[HSE06 ΔSCF on r2SCAN+rVV10 geometries] beta-Ga2O3 (010) (clean surface), surface Ga atom (bonded to H and 3 O; 0.2 Å above the adsorbate-free surface's top heavy atom) beside reacted SiH3(NiPr2) (split into C6H16NSi (on Ga and O) and H (on Ga)), 0.73 nm⁻² coverage (remark: its lab check passed, but had no case like this; the surface is metastable, as it has a lower form; other products may be lower): Ga 2p3/2 binding energy shift relative to the substrate peak = -0.24 eV